Computed values

crystal, system, method, remark, Hf 4f7/2 XPS peak position on a binding-energy scale zeroed at the adsorbate-free surface's vacuum level and calibrated with one measured line [eV]
"bare, unpassivated (001) surface of the monoclinic polymorph of HfO2", "surface Hf atom (bonded to 6 O, and to O of the adsorbate; 1.1 Å below the adsorbate-free surface's top heavy atom) beside intact adsorbed acetylacetone (enol), θ = 0.95 nm⁻²", PBEsol ΔSCF on r2SCAN+rVV10 geometries, "its lab check passed, but had no case like this; the surface is metastable, as it has a lower form; its calibration, in a metal, may not carry over; at best metastable, as a reacted form is lower; a bond of the surface opens; less sure for a transition metal in a compound", 21.90
"hydroxylated α-cristobalite SiO2(101) (single silanols, 4.9 OH/nm²)", "Hf atom (in CHCl2HfO2; bonded to 2 O and 2 Cl, and to 2 O of the surface) of the adsorbed product of the step O-HfCl3* + HCOOH → O-HfCl2(O2CH)* + HCl (earlier: HfCl4 binds at O-H and loses Cl as HCl), θ = 0.61 nm⁻²", r2SCAN ΔSCF on r2SCAN+rVV10 geometries, "its lab check passed, but had no case like this; its calibration, in a metal, may not carry over; the product may have lower forms; less sure for a transition metal in a compound", 23.38